Calculated properties

diffusion of the interstitial B along the (103)[010] symmetric tilt grain boundary in C11b WSi2
functional: DFT (r2SCAN)
remark: not checked against measurements
segregation energy from the same defect in bulk WSi2 (negative if bound): -1.43 eV

diffusion of the interstitial N along the coincidence interface of tetragonal WSi2(110) with N-terminated TiN(111), matched at 4:9 surface cells, rotated by 0.2°, TiN strained by 1.2% and 0.4%
functional: DFT (r2SCAN)
remark: this method missed its lab check; an idealized interface; some host atoms leave their sites in the lowest form
segregation energy from the same defect in bulk WSi2 (negative if bound): -3.77 eV

diffusion of the Si vacancy along the coincidence interface of tetragonal WSi2(110) with Ta-terminated WC-type TaN(0001), surface cell ratio 4:9, misorientation 0.2°, ε1 = 3.1% and ε2 = 2.3% in TaN
functional: RPBE
remark: the same calculation in r2SCAN missed its lab check; an idealized interface
segregation energy from the same defect in bulk WSi2 (negative if bound): -0.78 eV